Task: estimate the PBEsol result for AsGa<sub>5</sub>P<sub>4</sub> (Imm2, orthorhombic) (remark: doubtful).
Answer: effective mass of electrons 0.34 m_e

Task: estimate the LDA (VWN) result for CaHMgP (P4/nmm, tetragonal).
Answer: effective mass of electrons 0.39 m_e

Task: estimate the mBEEF result for H<sub>8</sub>MgSrZn<sub>2</sub> (Cmmm, orthorhombic).
Answer: effective mass of electrons 0.38 m_e

Task: estimate the vdW-DF3-opt2 result for Br<sub>2</sub>F<sub>4</sub>Rb<sub>2</sub>Se (I4/mmm, tetragonal) (remark: doubtful).
Answer: effective mass of electrons 0.51 m_e

Q: What does mTASK give for CsLiSe (P4/nmm, tetragonal)?
A: The effective mass of electrons is 0.60 m_e.

Task: estimate the r2SCAN result for AlAsSeZn (R3m, rhombohedral).
Answer: effective mass of electrons 0.14 m_e

Task: estimate the r2SCAN result for BiCa<sub>2</sub>InS<sub>5</sub> (Cmc2<sub>1</sub>, orthorhombic).
Answer: effective mass of electrons 0.31 m_e

Q: What does TM give for Br<sub>2</sub>F<sub>2</sub>PdRb<sub>2</sub> (Pmm2, orthorhombic)?
A: The effective mass of electrons is 1.10 m_e.

Q: What does LDA give for calcium thioaluminate (R-3m, rhombohedral)?
A: The effective mass of electrons is 0.27 m_e.

Task: estimate the r2SCAN result for CsSbTe<sub>2</sub> (R3m, rhombohedral).
Answer: effective mass of electrons 0.16 m_e

Q: What does LDA give for CCuNTe (R3m, rhombohedral)?
A: The effective mass of electrons is 0.68 m_e.

Task: estimate the optB86b-vdW result for BaBr<sub>2</sub>O<sub>2</sub>SrZn (Cm, monoclinic).
Answer: effective mass of electrons 0.37 m_e

Task: estimate the HSE06 result for MgSb2O6 (C2/m).
Answer: effective mass of electrons 0.33 m_e

Task: estimate the r2SCAN result for B<sub>2</sub>BiKO<sub>6</sub> (R-3, rhombohedral).
Answer: effective mass of electrons 1.06 m_e

Task: estimate the PBEsol result for OSb<sub>2</sub>Sr<sub>4</sub> (I4mm, tetragonal).
Answer: effective mass of electrons 0.20 m_e

Q: What does PBEsol give for Cd<sub>3</sub>Mg<sub>2</sub>Se<sub>3</sub>Te<sub>3</sub>Zn (Cm, monoclinic)?
A: The effective mass of electrons is 0.10 m_e.

Task: estimate the HSE06 result for Ag2ZnSiTe4 (I-42m).
Answer: effective mass of electrons 0.12 m_e

Q: What does WC give for Br<sub>2</sub>Cl<sub>4</sub>Tl<sub>2</sub>Zr (C2/m, monoclinic)?
A: The effective mass of electrons is 1.75 m_e.

Task: estimate the r2SCAN result for scheelite lutetium niobate (remark: doubtful).
Answer: effective mass of electrons 2.32 m_e

Task: estimate the PBEsol result for AlIn<sub>2</sub>LuS<sub>2</sub>Se<sub>4</sub> (P1, triclinic).
Answer: effective mass of electrons 0.14 m_e

Q: What does r2SCAN+D3(BJ)-ATM give for Ag<sub>2</sub>I<sub>5</sub>Rb<sub>3</sub> (Immm, orthorhombic)?
A: The effective mass of electrons is 0.31 m_e.

Task: estimate the PBEsol result for K<sub>2</sub>MgS<sub>4</sub>Sn (I-42m, tetragonal).
Answer: effective mass of electrons 0.37 m_e

Task: estimate the r2SCAN+D3(BJ)-ATM result for KRb₃Br₄F₄ (Amm2).
Answer: effective mass of electrons 1.26 m_e

Task: estimate the LMBJ result for AlIn3S2Se4 (Cm).
Answer: effective mass of electrons 0.36 m_e